Computed values

- CaSb2S4 (space group R-3m): HSE06+D3(BJ) ΔHf -0.9 eV atom⁻¹
- ZnCu2CdBa (space group I-4m2): DFT-r2SCAN ΔHf -0.1 eV atom⁻¹
- Nb2NaKO6 (space group R3m): mBEEF ΔHf -2.8 eV atom⁻¹
- ZnLu2Sb (space group Amm2): r2SCAN-L ΔHf -0.7 eV atom⁻¹
- Ag5Sc (space group P-62m): PET-OMAD-S (machine-learned potential) ΔHf -0.1 eV atom⁻¹
- ZnMg3S4 (space group I-42m): PET-MAD-S 1.6+D3(BJ) (machine-learned potential) ΔHf -1.6 eV atom⁻¹
- GaAgFr2F6 (space group Fm-3m): optB86b-vdW ΔHf -2.5 eV atom⁻¹
- HfSiSe4 (space group I41/amd): BEEF-vdW ΔHf -0.7 eV atom⁻¹